According to DFT-PBEsol, Ba2 Mn1 O8 P2 (space group C2/m) (+1.6% (001) biaxial strain) (remark: doubtful) has a directionally averaged hole effective mass (harmonic mean) of 1.834 m_e. At the vdW-DF-cx level, La1 O6 Os1 Sb1 (space group P312) (remark: doubtful: the gap is so narrow that the bands may be inverted) shows a directionally averaged hole effective mass (harmonic mean) of 1.813 m_e. At the DFT-r2SCAN level, O1 S1 Zn2 (space group Pmmn) shows a directionally averaged hole effective mass (harmonic mean) of 0.596 m_e. At the DFT-r2SCAN level, Al2 As1 B2 N3 (space group Imm2) shows a directionally averaged hole effective mass (harmonic mean) of 0.564 m_e.